{"compound": "Ru (ruthenium)", "space_group": "P63/mmc", "system": "ordered alloy with iridium at a site fraction x = 1/16 on the ruthenium sublattice, electrically neutral P-6m2 cell of Ru15Ir, tensile test along [0001], fully relaxed apart from the imposed strain", "method": "PBEsol", "true tensile stress at 15% strain [GPa]": 45.3}